Calculated properties

Task: estimate the r2SCAN result for EuCuOTe in P4/nmm.
Answer: DOS at EF with SOC 0.93 per eV per atom

Task: estimate the r2SCAN result for ScPt2Ga7 in I4/mmm.
Answer: DOS at EF with SOC 0.24 per eV per atom